Computed values

We ran r2SCAN meta-GGA on interfacial Sb at coincident Cu(111)/Ru(0001) (substitution at the most open Cu site, coverage one solute per 0.72 nm², 13:12 surface-cell coincidence, twist 16.1°, Ru strained -2.7%/-2.7%) (remark: not checked against measurements; an idealized interface, with no sites tried inside the Ru) and found that its energy change on moving the solute from a substitutional site in bulk Cu to the segregation site is -0.37 eV.